First-principles data

| Compound | Case | Theory | Remark | Result |
|---|---|---|---|---|
| CH$_{2}$CHCH* + O* → CH$_{2}$CCH* + OH* on Rh(100) | - | harmonic transition-state theory on RPBE//rev-vdW-DF2 | - | log10(k$_{f}$/s⁻¹) at 200 °C, per site at unit coverages 1.1; log10(k$_{f}$/s⁻¹) at 300 °C, per site at unit coverages 3.2; log10(k$_{f}$/s⁻¹) at 400 °C, per site at unit coverages 4.6; log10 k$_{b}$ (s⁻¹ per site, unit coverages) at 300 °C -0.7 |
| reaction Hf(N(CH3)2)2Cp(NH)* → Hf(HN(CH3)2)(N(CH3)2)CpN* on Hf/N-terminated HfN(100) | - | harmonic transition-state theory on optB88-vdW//rev-vdW-DF2 | the same calculation in rev-vdW-DF2 missed its lab check on barriers; the barrier may be far too high, as the path may not begin at the reactant's lowest pose; further bonds break past the saddle | log10 of the rate constant of the forward reaction in s⁻¹ at 200 °C -10.8; log10 of the rate constant of the forward reaction in s⁻¹ at 300 °C -6.5; log10 of the rate constant of the forward reaction in s⁻¹ at 400 °C -3.4; lg(k$_{rev}$/s⁻¹) at 300 °C 1.5 |
| the reaction HCOOH* → COOH* + H* on Ru(0001) precovered with 1.9 (MeCp) per nm² | 1.59 nm² cell | harmonic transition-state theory on RPBE//rev-vdW-DF2 | - | log10 of the rate constant of the forward reaction in s⁻¹ at 200 °C 7.8; log10 of the rate constant of the forward reaction in s⁻¹ at 300 °C 8.6; log10 of the rate constant of the forward reaction in s⁻¹ at 400 °C 9.2; log10 k$_{b}$ (s⁻¹ per site, unit coverages) at 300 °C 2.9 |
| the reaction IrO(Cp)* → IrO* + (Cp)* on Ir(211) | - | harmonic transition-state theory on rev-vdW-DF2 | this method missed its lab check on barriers; an adsorbate's ring lies on the surface, and has nearly left its metal; no saddle, as the path falls straight to the products | log10 of the rate constant of the forward reaction in s⁻¹ at 200 °C 13.0; log10 of the rate constant of the forward reaction in s⁻¹ at 300 °C 13.1; log10 of the rate constant of the forward reaction in s⁻¹ at 400 °C 13.1 |
| the reaction CH3CH2OH* → CH3CHOH* + H* on Mo(110) precovered with 2.3 (EtCp) per nm² | 1.75 nm² cell | harmonic transition-state theory on rev-vdW-DF2 | this method missed its lab check on clean surfaces' barriers | log10 of the rate constant of the forward reaction in s⁻¹ at 200 °C 3.5; log10 of the rate constant of the forward reaction in s⁻¹ at 300 °C 4.9; log10 of the rate constant of the forward reaction in s⁻¹ at 400 °C 5.8; log10 k$_{b}$ (s⁻¹ per site, unit coverages) at 300 °C 0.3; log10 of the reactive sticking probability at 300 °C, assuming no blocking by the layer -7.2 |
| WF$_{6}$* + Al* → WF$_{5}$* + AlF* on W(110) | - | harmonic transition-state theory on r2SCAN+rVV10//rev-vdW-DF2 | the same calculation in rev-vdW-DF2 missed its lab check on barriers; an adsorbed state has a lower form, perhaps behind a barrier; the saddle is only one stage's, and another may be higher; DFT didn't follow the whole path | log10(k$_{f}$/s⁻¹) at 200 °C, per site at unit coverages 8.4; log10(k$_{f}$/s⁻¹) at 300 °C, per site at unit coverages 9.2; log10(k$_{f}$/s⁻¹) at 400 °C, per site at unit coverages 9.7 |
| reaction Zr(C2H4)CpCl2* → ZrCpCl2* + C2H4* on Al-terminated D023-ZrAl3(110) | - | harmonic transition-state theory on optB88-vdW//rev-vdW-DF2 | the same calculation in rev-vdW-DF2 missed its lab check on barriers | log10 of the rate constant of the forward reaction in s⁻¹ at 200 °C 12.0; log10 of the rate constant of the forward reaction in s⁻¹ at 300 °C 12.1; log10 of the rate constant of the forward reaction in s⁻¹ at 400 °C 12.2; log10 k$_{b}$ (s⁻¹ per site, unit coverages) at 300 °C 8.0 |
| reaction Ni(dmap)2* → Ni(CH3N(CH3)CH2C(CH3)O)(dmap)* + H* on Al/Ni-terminated NiAl(110) precovered with 1.2 dmap per nm² | 1.64 nm² cell, dmap: 1-dimethylamino-2-propoxide | harmonic transition-state theory on rev-vdW-DF2 | this method missed its lab check on clean surfaces' barriers; the layer has a lower arrangement that the search missed; the search may have missed a lower arrangement of the layer; may be too fast, as any rise to the separated fragments isn't counted | log10 of the rate constant of the forward reaction in s⁻¹ at 200 °C 0.5; log10 of the rate constant of the forward reaction in s⁻¹ at 300 °C 2.8; log10 of the rate constant of the forward reaction in s⁻¹ at 400 °C 4.5 |
| MoO$_{2}$Br$_{2}$(ads) → MoOBr$_{2}$(ads) + O(ads) on tetragonal MoSi$_{2}$(112) (Si termination, O precoverage 12.1 nm⁻²) | 1.24 nm² cell | harmonic transition-state theory on rev-vdW-DF2 | this method missed its lab check on clean surfaces' barriers; the surface itself rearranges; the layer rearranges into a higher form than its reference, and a lower one may exist; it may split as it lands; the layer has a lower arrangement that the search missed; may include a further rebuilding of the surface; only an estimate, as no saddle converged; may be too fast, as any rise to the separated fragments isn't counted | log10 of the rate constant of the forward reaction in s⁻¹ at 200 °C 2.9; log10 of the rate constant of the forward reaction in s⁻¹ at 300 °C 4.5; log10 of the rate constant of the forward reaction in s⁻¹ at 400 °C 5.6 |
| elementary step CHCC* → CH* + C2* over Al/Cu-terminated CuAl$_{2}$(101) (θ phase) | - | harmonic transition-state theory on optB88-vdW//rev-vdW-DF2 | the same calculation in rev-vdW-DF2 missed its lab check on barriers; the surface itself rearranges | log10 of the rate constant of the forward reaction in s⁻¹ at 200 °C -1.2; log10 of the rate constant of the forward reaction in s⁻¹ at 300 °C 1.2; log10 of the rate constant of the forward reaction in s⁻¹ at 400 °C 3.0; log10 k$_{b}$ (s⁻¹ per site, unit coverages) at 300 °C 8.4 |
| the reaction C2H5* → CH3* + CH2* on Si/Ti-terminated C54-TiSi2(131) (axes a < b < c) | - | harmonic transition-state theory on r2SCAN+rVV10//rev-vdW-DF2 | the same calculation in rev-vdW-DF2 missed its lab check on barriers | log10 of the rate constant of the forward reaction in s⁻¹ at 200 °C 2.7; log10 of the rate constant of the forward reaction in s⁻¹ at 300 °C 4.7; log10 of the rate constant of the forward reaction in s⁻¹ at 400 °C 6.1; log10 k$_{b}$ (s⁻¹ per site, unit coverages) at 300 °C 1.8 |
| dissociation of adsorbed MoO(OH)Br$_{2}$ into MoO$_{2}$Br$_{2}$* and H* on Si-terminated Mo$_{5}$Si$_{3}$(110) | - | harmonic transition-state theory on r2SCAN+rVV10//rev-vdW-DF2 | the same calculation in rev-vdW-DF2 missed its lab check on barriers; the barrier may be too low, as DFT didn't follow the whole path | log10 of the rate constant of the forward reaction in s⁻¹ at 200 °C -0.7; log10 of the rate constant of the forward reaction in s⁻¹ at 300 °C 1.7; log10 of the rate constant of the forward reaction in s⁻¹ at 400 °C 3.4; log10 k$_{b}$ (s⁻¹ per site, unit coverages) at 300 °C 2.5 |
| dissociation step *Si(CH3)2 → *SiCH3 + *CH3 on the (111) facet of Pt | - | harmonic transition-state theory on optB88-vdW//rev-vdW-DF2 | the same calculation in rev-vdW-DF2 missed its lab check on barriers | log10 of the rate constant of the forward reaction in s⁻¹ at 200 °C 7.0; log10 of the rate constant of the forward reaction in s⁻¹ at 300 °C 7.9; log10 of the rate constant of the forward reaction in s⁻¹ at 400 °C 8.5; log10 k$_{b}$ (s⁻¹ per site, unit coverages) at 300 °C 4.1 |